## an isolated pair of neutral C and Kr atoms, lowest electronic state found, head-on collision, by centre-of-mass energy
scalar-relativistic ωB97M-V results
remark: not checked against measurements
minimum approach distance at an energy of 1000 eV: 0.3862 Å
minimum approach distance at an energy of 3000 eV: 0.2378 Å